At the HSE06 on r2SCAN geometries level, an O atom (bonded to 1 In, 2 Ga and 1 Zn; 3.01 Å from the defect) at an O vacancy holding two H (charge 0; as two H on metals; the missing O was bonded to 1 In and 2 Ga; nearest metals Ga at 2.0 Å, Ga at 2.0 Å, In at 2.4 Å, Zn at 2.9 Å and Zn at 3.0 Å) in amorphous InGaZnO4 (remark: such values missed their lab check; a learned potential made the glass) shows a ¹⁷O NMR quadrupolar coupling parameter C_Q of 3.92 MHz.